Simulation summary

near-interfacial O_i defect in the SiO$_{2}$-on-4H-SiC(1-100) structure, 0.1 Å into amorphous SiO$_{2}$ from interface 2, bonded to 1 C + 2 Si at charge +2 and to 2 Si at charge -2; DFT (r2SCAN) (remark: one site in one model; the same calculation in HSE06 missed its lab check); spacing of the (q/q−1) and (q+1/q) charge transition levels, U_eff = ε(q/q−1) − ε(q+1/q), at q = +1: 0.84 eV